First-principles data

α-Al2O3, La_Al-Y_Al pair, charge -1, spin 1/2, about C1 symmetry, nucleus: O with 3 Al at 1.78 to 1.97 Å and 1 La at 2.18 Å, 3.19 Å from the atom with the most spin by PBEsol on HSE06 geometries → isotropic ¹⁷O hyperfine constant A_iso -59.6 MHz, anisotropic part b of the ¹⁷O hyperfine interaction (A∥ = a_iso + 2b) -5.35 MHz, ¹⁷O NQCC 3.61 MHz, net spin within the atom's Voronoi cell 0.089 electrons
monoclinic HfO2 (P21/c), Ta on Hf's site next to Y on Hf's site, charge +1, spin 1/2, about C1 symmetry, nucleus: O with 3 Hf at 2.06 to 2.17 Å, 2.6 Å from the atom with the most spin by DFT-HSE06 → isotropic ¹⁷O hyperfine constant A_iso -17.5 MHz, anisotropic part b of the ¹⁷O hyperfine interaction (A∥ = a_iso + 2b) -17.0 MHz, ¹⁷O NQCC -1.51 MHz, EFG asymmetry (Vxx − Vyy)/Vzz 0.71, net spin within the atom's Voronoi cell 0.100 electrons, atomic s spin population ρs (PAW sphere) 0.003 electrons
monoclinic ZrO2 (P2_1/c, #14), C_O-N_O pair, charge +2, spin 1/2, on the O site with 3 Zr at a mean 2.09 Å and the O site with 3 Zr at a mean 2.09 Å, about C1 symmetry, nucleus: O with 4 Zr at 2.13 to 2.29 Å, 2.61 Å from the atom with the most spin by PBEsol on HSE06 geometries → isotropic ¹⁷O hyperfine constant A_iso -10.3 MHz, anisotropic part b of the ¹⁷O hyperfine interaction (A∥ = a_iso + 2b) -2.49 MHz, ¹⁷O NQCC -0.92 MHz, net spin within the atom's Voronoi cell 0.021 electrons
HfZrO4 (Pc, #7), Y_Hf-Y_Zr pair, polar orthorhombic phase, Hf and Zr in alternate (001) planes, charge -1, spin 1/2, about C1 symmetry, nucleus: O with 2 Hf at 2.12 to 2.16 Å, 1 O at 2.36 Å and 1 Y at 2.38 Å, with the most spin by DD-PBE0 on HSE06 geometries (remark: this charge is never the stable one) → isotropic ¹⁷O hyperfine constant A_iso -45.4 MHz, anisotropic part b of the ¹⁷O hyperfine interaction (A∥ = a_iso + 2b) -99.4 MHz, ¹⁷O NQCC -10.8 MHz, net spin within the atom's Voronoi cell 0.638 electrons
low quartz (SiO2), As_Si-Ga_Si pair, charge -1, spin 1/2, about C1 symmetry, nucleus: O with 1 As at 1.69 Å and 1 Ga at 1.82 Å, 1.69 Å from the atom with the most spin by DFT-HSE06 (remark: this charge is never the stable one) → isotropic ¹⁷O hyperfine constant A_iso -37.3 MHz, anisotropic part b of the ¹⁷O hyperfine interaction (A∥ = a_iso + 2b) -6.60 MHz, ¹⁷O NQCC -8.44 MHz, EFG asymmetry (Vxx − Vyy)/Vzz 0.49, net spin within the atom's Voronoi cell 0.033 electrons, atomic s spin population ρs (PAW sphere) 0.004 electrons
rutile TiO2 (P4_2/mnm, #136), Co_Ti center, charge +2, spin 3/2, about Cs symmetry, nucleus: O with 1 Co at 1.81 Å and 2 Ti at 2.22 to 2.24 Å, 2.57 Å from the atom with the most spin by DD-PBE0 on HSE06 geometries (remark: a lower, rearranged state exists) → isotropic ¹⁷O hyperfine constant A_iso -14.6 MHz, anisotropic part b of the ¹⁷O hyperfine interaction (A∥ = a_iso + 2b) -35.0 MHz, ¹⁷O NQCC -8.28 MHz, net spin within the atom's Voronoi cell 0.707 electrons
beta-Ga2O3 (C2/m, #12), Ge_Ga-O_i pair, charge 0, spin 1/2, on the Ga site with 4 O at a mean 1.84 Å, about C1 symmetry, nucleus: O with 3 Ga at 1.86 to 1.95 Å and 1 O at 2.00 Å, 2.0 Å from the atom with the most spin by DD-PBE0 on HSE06 geometries (remark: this charge is never the stable one) → isotropic ¹⁷O hyperfine constant A_iso -85.6 MHz, anisotropic part b of the ¹⁷O hyperfine interaction (A∥ = a_iso + 2b) -55.8 MHz, ¹⁷O NQCC -1.18 MHz, net spin within the atom's Voronoi cell 0.323 electrons